r²SCAN predicts that the (2-1-12) surface of Zn2Cr7SbSe2S6 in P-31m has a workfunction of 4.1 eV.